Computed values

non-crystalline silicon phosphorus aluminum oxide (Si₀.₅₉P₀.₂₅Al₀.₁₆O₂.₀₄₅) | r2SCAN+rVV10 (remark: a learned potential made the glass) | Cahill–Pohl κ_min at 300 K: 1.0 W/mK | Cahill-Pohl minimum thermal conductivity at high temperature: 1.1 W/mK | longitudinal acoustic (LA) sound velocity vLA: 5.52 km/s | shear wave velocity: 3.37 km/s
non-crystalline tantalum lanthanum niobium titanium oxide (Ta₀.₅La₀.₃Nb₀.₁₁Ti₀.₀₉O₂.₁₅₅) | r2SCAN+rVV10 (remark: a learned potential made the glass) | Cahill–Pohl κ_min at 300 K: 0.78 W/mK | Cahill-Pohl minimum thermal conductivity at high temperature: 0.84 W/mK | longitudinal acoustic (LA) sound velocity vLA: 4.33 km/s | shear wave velocity: 2.27 km/s
non-crystalline zinc magnesium gallium aluminum oxide (Zn₀.₅₇Mg₀.₂Ga₀.₁₄Al₀.₀₉O₁.₁₁₅) | r2SCAN+rVV10 (remark: a learned potential made the glass) | Cahill–Pohl κ_min at 300 K: 1.1 W/mK | Cahill-Pohl minimum thermal conductivity at high temperature: 1.2 W/mK | longitudinal acoustic (LA) sound velocity vLA: 5.69 km/s | shear wave velocity: 2.87 km/s
non-crystalline Si₃₀.₆Ca₁₀.₅Al₂.₆O₁₈N₃₈.₃ | r2SCAN+rVV10 (remark: a learned potential made the glass) | Cahill–Pohl κ_min at 300 K: 1.3 W/mK | Cahill-Pohl minimum thermal conductivity at high temperature: 1.8 W/mK | longitudinal acoustic (LA) sound velocity vLA: 7.99 km/s | shear wave velocity: 4.54 km/s